Simulation summary

compound, case, theory, remark, result
a-Ga-Zn-O (cation ratio Ga:Zn = 5:1), H on metal at an O vacancy holding one H (charge +1), HSE06 on r²SCAN geometries, "such values missed their lab check, which had only other elements; a learned potential made the glass; some sites include a lasting rearrangement of the glass", size of the quadrupole coupling C_Q of ²H (mean over 24 sites) 0.082 MHz; size of the quadrupole coupling C_Q of ²H (lowest of 24 sites) 0.061 MHz; size of the quadrupole coupling C_Q of ²H (highest of 24 sites) 0.109 MHz; scatter (1σ) of the size of the quadrupole coupling C_Q of ²H (over 24 sites) 0.013 MHz; size of the quadrupole coupling C_Q of ²H (mean over the 7 sites where it's bonded to 1 Ga) 0.079 MHz; size of the quadrupole coupling C_Q of ²H (mean over the 14 sites where it's bonded to 2 Ga) 0.084 MHz
amorphous In-Ga-Zn oxide (In:Ga:Zn = 3:1:2), H on metal at an O vacancy holding one H (charge +1), r2SCAN, "such values missed their lab check, which had only other elements; a learned potential made the glass; some sites aren't minima in HSE06; some sites include a lasting rearrangement of the glass", size of the quadrupole coupling C_Q of ²H (mean over 21 sites) 0.049 MHz; size of the quadrupole coupling C_Q of ²H (lowest of 21 sites) 0.030 MHz; size of the quadrupole coupling C_Q of ²H (highest of 21 sites) 0.073 MHz; scatter (1σ) of the size of the quadrupole coupling C_Q of ²H (over 21 sites) 0.012 MHz
InGaZnO₄ quenched into the amorphous state at 3 K ps⁻¹, H on metal at interstitial H (charge -1), LAK on r²SCAN geometries, "such values missed their lab check, which had only other elements; a learned potential made the glass; most sites include a lasting rearrangement of the glass; most sites probably have a lower form", size of the quadrupole coupling C_Q of ²H (mean over 31 sites) 0.055 MHz; size of the quadrupole coupling C_Q of ²H (lowest of 31 sites) 0.029 MHz; size of the quadrupole coupling C_Q of ²H (highest of 31 sites) 0.092 MHz; scatter (1σ) of the size of the quadrupole coupling C_Q of ²H (over 31 sites) 0.018 MHz; size of the quadrupole coupling C_Q of ²H (mean over the 7 sites where it's bonded to 1 Ga and 1 Zn) 0.070 MHz; size of the quadrupole coupling C_Q of ²H (mean over the 3 sites where it's bonded to 1 In) 0.058 MHz
a-InGaZnO (In:Ga:Zn = 1:1:4), H on metal at an O vacancy holding one H (charge +1), LAK on r²SCAN geometries, "such values missed their lab check, which had only other elements; a learned potential made the glass; some sites include a lasting rearrangement of the glass", size of the quadrupole coupling C_Q of ²H (mean over the 3 sites where it's bonded to 3 Zn) 0.039 MHz
a-In-Ga-O (cation ratio In:Ga = 1:5), H on metal at an O vacancy holding two H (charge +2), LAK on r²SCAN geometries, "such values missed their lab check, which had only other elements; a learned potential made the glass; some sites include a lasting rearrangement of the glass", size of the quadrupole coupling C_Q of ²H (mean over 9 sites) 0.071 MHz; size of the quadrupole coupling C_Q of ²H (lowest of 9 sites) 0.042 MHz; size of the quadrupole coupling C_Q of ²H (highest of 9 sites) 0.086 MHz; scatter (1σ) of the size of the quadrupole coupling C_Q of ²H (over 9 sites) 0.014 MHz
a-InGaZnO (In:Ga:Zn = 1:3:2), hydroxyl's H at an O vacancy holding two H (charge +2), HSE06 on r²SCAN geometries, "such values missed their lab check, which had only other elements; a learned potential made the glass; some sites include a lasting rearrangement of the glass", size of the quadrupole coupling C_Q of ²H (mean over 8 sites) 0.247 MHz; size of the quadrupole coupling C_Q of ²H (lowest of 8 sites) 0.196 MHz; size of the quadrupole coupling C_Q of ²H (highest of 8 sites) 0.286 MHz; scatter (1σ) of the size of the quadrupole coupling C_Q of ²H (over 8 sites) 0.037 MHz
a-InGaZnO (In:Ga:Zn = 4:1:1), H on metal at an O vacancy holding one H (charge +1), r2SCAN, "such values missed their lab check, which had only other elements; a learned potential made the glass; some sites include a lasting rearrangement of the glass", size of the quadrupole coupling C_Q of ²H (mean over 21 sites) 0.043 MHz; size of the quadrupole coupling C_Q of ²H (lowest of 21 sites) 0.015 MHz; size of the quadrupole coupling C_Q of ²H (highest of 21 sites) 0.077 MHz; scatter (1σ) of the size of the quadrupole coupling C_Q of ²H (over 21 sites) 0.018 MHz; size of the quadrupole coupling C_Q of ²H (mean over the 11 sites where it's bonded to 2 In) 0.042 MHz; size of the quadrupole coupling C_Q of ²H (mean over the 3 sites where it's bonded to 1 In and 1 Ga) 0.059 MHz
amorphous In₂O₃, H on metal at an O vacancy holding two H (charge +2), r2SCAN, "such values missed their lab check, which had only other elements; a learned potential made the glass", size of the quadrupole coupling C_Q of ²H (mean over 7 sites) 0.042 MHz; size of the quadrupole coupling C_Q of ²H (lowest of 7 sites) 0.030 MHz; size of the quadrupole coupling C_Q of ²H (highest of 7 sites) 0.052 MHz; scatter (1σ) of the size of the quadrupole coupling C_Q of ²H (over 7 sites) 0.009 MHz